Calculated properties

ZrHf3Si4 (No. 6) (2 GPa) was studied in r2SCAN meta-GGA, where its average volume per atom equals 16.9 Å³/atom. Within MACE-MPA-0+D3(BJ) (machine-learned potential), rutile-type ZrO2 (-1% equibiaxial strain in (001)) is found to have a strain energy of 2.584 meV per atom and an average in-plane stress (tensile positive) of -3.183 GPa. Within LAK, Co8Ge5Si3 (R3) is found to have an average DOS within approximately ±0.4 eV of the Fermi level of 0.421 states/eV per atom. Within DFT (PBEsol), HfZr3O8 (No. 121) (remark: without LO-TO splitting) is found to have a highest Γ-point phonon frequency of 695 1/cm. InGa2As3 (No. 119) (-1.6% equibiaxial strain in (001)) was studied in RPBE, where its strain energy equals 4.028 meV per atom and its average in-plane stress (tensile positive) equals -1.465 GPa. Within DFT (PBE), SnSi4Ge5 (No. 8) (under uniaxial strain of +1.5% in the [001] direction) (remark: doubtful: the gap is so narrow that the bands may be inverted) is found to have a harmonic mean of the directional hole effective masses of 0.079 m₀. MoRuSi (No. 216) was studied in DFT (PBEsol), where its B0 equals 230 GPa. TlAlSe2 (No. 140) (+0.75% equibiaxial strain in (100)) was studied in GW (G0W0@PBE), where its theoretical minimum direct band gap equals 1.150 eV. Within DFT (PBE), Ba3SeTe2 (No. 156) (P3m1 chemical order, 12% hetero-pairs) (remark: doubtful: it includes the strain energy of another functional's geometry) is found to have a heat of formation of -1.81 eV per atom. orthorhombic RuB2 was studied in DFT (PBE), where its average DOS within approximately ±0.2 eV of the Fermi level equals 0.221 states/eV per atom. LiC (Immm) (-2.25% biaxial strain in the (100) plane, other dimensions held) was studied in DFT-LDA, where its electron band mass equals 0.53 m₀. Within r2SCAN meta-GGA, RuNiSi2 (P21) (-2% uniaxial strain along [010]) is found to have an average volume per atom of 11.9 Å³/atom.